vdW-DF2 run on GaEt3 adsorbed on bare Pd(111), coverage 0.95 per nm², reacted: split into GaC2H5 (on Pd) and 2 × C2H5 (on Pd), 2 Ga-C bonds opened (remark: the same calculation in r2SCAN+rVV10 missed its lab check; other products may be lower) finished: adsorption energy of the reacted state relative to the gas-phase molecule (negative if exothermic) = -2.44 eV
HSE06 run on α-aluminum oxide (space group R-3c, #167), Cr_Al, charge -2, spin 5/2, about C3 symmetry, nucleus: O with 3 Al at 1.78 to 1.87 Å, 2.5 Å from the atom with the most spin, mean of 3 alike finished: isotropic ¹⁷O hyperfine constant A_iso = -9.07 MHz, A_dip(¹⁷O) (A∥ = A_iso + 2A_dip) = -1.12 MHz, e²qQ/h for ¹⁷O = 3.10 MHz, nuclear quadrupole coupling asymmetry η = 0.59, Voronoi spin population of the atom = 0.047 electrons, site-projected net spin of s character (PAW sphere) = 0.005 electrons